First-principles data

HSE06-D3(BJ)//r2SCAN+rVV10 predicts that the etch step (*Si)3Si(CH3) + HF(g) + H2O(g) → (*Si)2SiF(CH3) + *SiH + H2O(g) (HF breaking the Si-Si back bond, with H2O as the proton's relay) on CH<sub>3</sub>/Si(111) at 1 ML coverage (one CH<sub>3</sub> on every topmost Si) (1.15 nm² surface cell) (remark: r2SCAN+rVV10 missed its lab check on barriers) has a ΔE‡ relative to the adsorbed reactants of 3.37 eV, a transition-state energy relative to the separated reactants of 2.74 eV and an activation energy of the reverse reaction starting from the adsorbed products of 2.62 eV. transition-state theory on rev-vdW-DF2//r2SCAN+rVV10 predicts that the reaction [C4H10O3P]H* + Hf(NEtMe)4 → [C4H10O3P]Hf(NEtMe)3* + HNEtMe (Hf(NEtMe)4 = tetrakis(ethylmethylamido)hafnium) at a full inhibitor layer of butylphosphonic acid (bound by BuPO3H2 → PC4H10O3* + ½ H2; 5.7 per nm²), less one molecule per cell, on clean Ru(0001) surface (1.57 nm² supercell, gas pressure 10 Pa) (remark: not checked against measurements; a chelated product may be lower; a product has no bond to the surface, and might desorb; the reference layer relaxed to a lower form; the separated products may be too high; with estimated vibrations) has an E<sub>a</sub> for desorption of the gaseous product (Arrhenius, 250 °C) of 0.78 eV and a lg(k<sub>des</sub>/s⁻¹) for gaseous product desorption, T = 250 °C of 8.7. binary-encounter-Bethe (BEB) theory on Hartree-Fock orbitals with an ωB97M-V threshold gives gaseous ZnCl2(NH3) (name: amminedichlorozinc) (remark: not checked against measurements) a ⟨σ<sub>ion</sub> v⟩ for Maxwellian electrons at kT_e = 2 eV of 3.2e-16 m³/s, a ⟨σ<sub>ion</sub> v⟩ for Maxwellian electrons at kT_e = 3 eV of 2.7e-15 m³/s, a ⟨σ<sub>ion</sub> v⟩ for Maxwellian electrons at kT_e = 5 eV of 1.8e-14 m³/s and a ⟨σ<sub>ion</sub> v⟩ for Maxwellian electrons at kT_e = 10 eV of 8.8e-14 m³/s. RPBE on rescaled rev-vdW-DF2 geometries predicts that the Al-terminated θ-CuAl<sub>2</sub>(001) surface with one Al atom at 2.3 Å depth replaced by In (remark: the same calculation in rev-vdW-DF2 missed its lab check on pure metals) has a substitution energy E<sub>sub</sub> with InH<sub>3</sub> gas minus 3/2 H<sub>2</sub> as the In reservoir and solid Al as the Al reservoir of -0.94 eV and an energy change on moving the impurity to this site from an equivalent site 4.7 Å below the surface of 0.06 eV. harmonic transition-state theory on rev-vdW-DF2 predicts that the Langmuir–Hinshelwood step MoO<sub>2</sub>I<sub>2</sub>* + BH<sub>2</sub>* → MoO<sub>2</sub>I* + BH<sub>2</sub>I* on Mo(110) (remark: this method missed its lab check on barriers; no saddle, and the path may rise further; a reactant or product has no intact minimum) has a log10(k<sub>f</sub>/s⁻¹) at 200 °C, per site at unit coverages of -3.7, a log10(k<sub>f</sub>/s⁻¹) at 300 °C, per site at unit coverages of -0.9 and a log10(k<sub>f</sub>/s⁻¹) at 400 °C, per site at unit coverages of 1.1. r2SCAN+rVV10 predicts that the band of the rock of CH3 bonded to C (mixed with the rock of CH3 bonded to N; rock of CH2 bonded to C and N; the highest in wavenumber of 4 such; one mode per cell) at the reacting site after the step O-H* + Hf(NEtMe)4 → O-Hf(NEtMe)3* + HNEtMe on a-SiO<sub>2</sub> surface at a coverage of 4.1 OH/nm² (cell area 1.5 nm²) (remark: one small patch, and a learned potential made the glass; the product may have lower forms) has a contrib. of named motion to band of 26 %. r2SCAN meta-GGA gives an In atom (bonded to 6 O at 2.15 to 2.24 Å) in amorphous InGaZnO4 (defect-free, quenched sample 1) (remark: such values missed their lab check, which had only other elements; a learned potential made the glass) a QCC C_Q for In-115 of -133 MHz and a quadrupolar asymmetry parameter η<sub>Q</sub> of 0.45. r2SCAN+rVV10 gives H2Se adsorbed on hydroxylated α-Al2O3(0001), with 15.3 bridging OH per nm² (coverage 0.73 per nm², intact) a net atoms-in-molecules (Bader) charge on the adsorbate of -0.05 e and an adsorbate-induced shift of the vacuum level of 0.37 eV. scalar-relativistic r2SCAN gives an isolated pair of neutral Be and Bi atoms (lowest electronic state found, spin-unrestricted) an expectation value of the total spin-squared operator S² at r = 0.45 Å of 0.75, an expectation value of the total spin-squared operator S² at r = 0.5 Å of 0.75, an expectation value of the total spin-squared operator S² at r = 0.6 Å of 0.75, an expectation value of the total spin-squared operator S² at r = 0.7 Å of 0.76, an expectation value of the total spin-squared operator S² at r = 0.8 Å of 0.76 and an expectation value of the total spin-squared operator S² at r = 0.9 Å of 0.76. ωB97M-V//PBE0-D3(BJ) predicts that the gas-phase reaction Zr(OtBu)4 + NH3 → Zr(NH2)(OtBu)3 + tBuOH (remark: not checked against measurements) has an enthalpy change of the reaction at 298 K of 82.6 kJ mol⁻¹, a Gibbs energy change on reaction at 298 K and 1 bar of 79 kJ mol⁻¹, a Gibbs energy change on reaction at 500 K and 1 bar of 74 kJ mol⁻¹ and a Gibbs energy change on reaction at 700 K and 1 bar of 67 kJ mol⁻¹. r2SCAN meta-GGA predicts that a Zn atom (neighbours O at 1.89, 1.95 and 1.99 Å; nearest metal Zn at 2.89 Å; 1.95 Å from the defect) at an O vacancy (charge +1; the missing O was bonded to 1 In and 3 Zn; nearest metals Zn at 1.7 Å, Zn at 1.9 Å, In at 2.1 Å, Zn at 2.5 Å and Ga at 3.6 Å) in amorphous In-Ga-Zn oxide (In:Ga:Zn = 1:1:4) (remark: a learned potential made the glass; it may ionize in a larger cell; this form is never the stable one in HSE06) has a site-projected s spin magnetisation (PAW sphere) of 0.019 electrons, a p spin population ρ<sub>p</sub> inside the atom's PAW sphere of 0.024 electrons and an atomic d spin population ρ<sub>d</sub> within the PAW radius of 0.011 electrons. HSE06 on r2SCAN geometries predicts that an In atom (bonded to 5 O; 2.67 Å from the defect) at an O vacancy holding two H (charge +2; as one H on metal and a hydroxyl; the missing O was bonded to 1 Ga and 3 Zn; nearest metals Ga at 1.8 Å, Zn at 2.1 Å, Zn at 2.3 Å, Zn at 2.8 Å and Zn at 3.3 Å) in In-Ga-Zn oxide (amorphous, 1:3:6 metal atomic ratio) (remark: such values missed their lab check, which had only other elements; a learned potential made the glass; the structure isn't a minimum in HSE06) has a QCC C_Q for In-115 of 191 MHz. HSE06 hybrid DFT predicts that the Pd<sub>i</sub> defect in germanium-I (in the lowest-energy configuration along its migration path) (remark: the same calculation in r2SCAN missed its lab check) has an Ω<sub>rel</sub> at q = 0 of 14.2 Å³. DFT (PBEsol) gives the crystal surface cut parallel to the (1 1 -1) plane of molybdenum disilicide (MoSi<sub>2</sub>) (C11b structure, unreconstructed, vicinal to (110), lowest-energy edge termination in PBEsol at midway chemical potentials, whose least coordinated atom is Si with 5 neighbours, with 1 more Si atom per period than the crystal and its terraces would have) (remark: not checked against measurements) a surface energy γ (chemical potentials midway between the pure elements' limits) of 2.4 J m⁻². DFT (PBEsol) gives Pt_6/m-HfO<sub>2</sub>(-111) (clean surface) (best structure from the search, no reaction with the substrate) (remark: the same calculation in r2SCAN+rVV10 missed its lab check; rests on an intact structure that is metastable against reacting with the surface; the program warned about an electronic state) an energy released per atom on forming the adsorbed cluster from free gas-phase atoms (positive if exothermic) of 4.75 eV. r2SCAN+rVV10 predicts that polar orthorhombic (Pca21) ZrO2 with Gd on 3.12% of the cation sites and F on 1.56% of the anion sites (stress-free, one quasi-random Zr31GdO63F cell, single domain, axis 1 the long one and 3 along the polarization as counted from fluorite) has an e33^clamped-ion of 0.64 C/m2, an internal-strain part of the piezoelectric stress constant e33 of -2.29 C/m2 and a clamped-ion elastic stiffness C33 of 417 GPa. rev-vdW-DF2 predicts that the dissociation of adsorbed SiH<sub>3</sub>N(CH<sub>3</sub>)<sub>2</sub> into adsorbed N(CH<sub>3</sub>)<sub>2</sub> and SiH<sub>3</sub> on the Si-terminated Mo<sub>3</sub>Si(110) surface (remark: the barrier may be too low, as DFT didn't follow the whole path) has a N–Si distance in the transition state, breaking bond of 3.22 Å, a modulus of the imaginary harmonic frequency of the transition structure on a rigid slab of 44 cm⁻¹, a Bader charge on the adsorbate in the transition state (net) of -0.89 e and a ΔE<sub>ZPE</sub>‡ for the forward reaction of -0.09 eV. r2SCAN meta-GGA gives tungsten (W) (Im-3m) (uniaxial strain ⊥ (111), zero transverse strain) an interatomic distance for the most elongated W–W neighbor pair under 33% tensile strain of 3.648 Å, an interatomic distance for the most elongated W–W neighbor pair under 36% tensile strain of 3.730 Å and an interatomic distance for the most elongated W–W neighbor pair under 39% tensile strain of 3.812 Å. HISS predicts that a Si dangling bond (backed by three Si, a model of the Pb1 centre) near the interface of SiO2 on Si(001) (model 3) (1.1 Å into the Si from interface 1) (remark: one site in one model; one charge is only metastable; the same calculation in HSE06 failed its lab check) has an energy of the 0/-1 charge transition level above the valence-band maximum of silicon of 1.42 eV. r2SCAN with semicore states gives an O atom (bonded to 3 In and 1 Ga at 1.94 to 2.44 Å) in amorphous In-Ga oxide (In:Ga = 2:1) (defect-free, quenched sample 2) (remark: such values missed their lab check; a learned potential made the glass) an oxygen-17 quadrupolar coupling C_Q of 3.56 MHz. r2SCAN+rVV10 gives wurtzite-structure ZnO (stress-free, uniform polarization reversal through the layered hexagonal structure) (remark: this method missed its lab check; real films switch at far lower fields) a theoretical intrinsic coercivity from the steepest slope of the polarization-reversal path, forward of 18.2 MV/cm and a backward intrinsic coercive field (maximum-slope estimate from the switching path) of 18.2 MV/cm. optB88-vdW//rev-vdW-DF2 predicts that the reaction SiOCH(CH3)2* → CH3CH(CH3)O* + Si* on Si-terminated C49-TiSi2(021) (axes a < c < b) (remark: the same calculation in rev-vdW-DF2 missed its lab check) has an intrinsic activation energy of the surface step, from the adsorbed reactant of 0.91 eV. rev-vdW-DF2 predicts that Ni interstitial within a freestanding 1T-SnS<sub>2</sub> monolayer (remark: the same atoms are lower as another defect; not checked against measurements) has an E<sub>f</sub>(q = 0), μ_Ni = μ(fcc Ni) of 1.03 eV. B2GP-PLYP-D3(BJ)//ωB97X-D3(BJ) predicts that the gas-phase dissociative ionization e⁻ + ScCl3(OH2) → ScCl2(OH2) + Cl⁺ + 2 e⁻ (remark: not checked against measurements) has a thermodynamic threshold (T = 0 K) of 18.17 eV.